1. rhombohedral KLiBi2O6 (R32, no. 155), with the lattice vectors of KLiNb2O6: GGA-PBEsol CBM effective mass 0.67 m_e
2. rhombohedral GeSi7 (R3m, no. 160), (0001) biaxial strain, ε = +0.8%: GGA-PBEsol CBM effective mass 0.27 m_e
3. cubic Rb4SeS4 (P-43m, no. 215): revTPSS CBM effective mass 1.79 m_e
4. orthorhombic Pb2SnTiO6 (Pmm2, no. 25): LAK CBM effective mass 0.72 m_e
5. trigonal LiGaS2 (P3m1, no. 156): GGA-PBEsol CBM effective mass 0.19 m_e
6. cubic VCoSi (F-43m, no. 216), (001) biaxial strain, ε = -3%: GGA-PBEsol CBM effective mass 0.21 m_e
7. monoclinic Mg2SnSiN4 (C2, no. 5), (001) biaxial strain, ε = +2.4%: GGA-PBE CBM effective mass 0.24 m_e
8. GeP, free-standing 2D crystal, -1% in-plane biaxial strain: DFT-LDA CBM effective mass 0.25 m_e